First-principles data

[hybrid DFT (HSE06)] β-gallium sesquioxide, substitutional Be on the Ga site adjacent to substitutional Mg on the Ga site (Be(Ga)–Mg(Ga)), S = 1/2 center of charge -1 and roughly C1 symmetry, on one Ga site coordinated by 4 O at 1.84 Å on average and another by 6 O at 2.00 Å on average: integrated spin density summed over all Be sites = -0.01 electrons, integrated spin density summed over all Ga sites = -0.01 electrons, integrated spin density summed over all Mg sites = 0.00 electrons, integrated spin density summed over all O sites = 1.03 electrons
[PBEsol on HSE06 geometries] C in Fd-3m, Be on C's site, charge 0, spin 1, about Cs symmetry: integrated spin density summed over all Be sites = 0.20 electrons, integrated spin density summed over all C sites = 1.80 electrons
[DD-PBE0 on HSE06 geometries] wurtzite gallium mononitride, substitutional Mn on the Ga site adjacent to a Be interstitial defect (Mn(Ga)–Be(i)), charge q = +2, electron spin 2, symmetry ≈ Cs: integrated spin density summed over all Be sites = 0.01 electrons, integrated spin density summed over all Ga sites = 0.10 electrons, integrated spin density summed over all Mn sites = 3.83 electrons, integrated spin density summed over all N sites = 0.06 electrons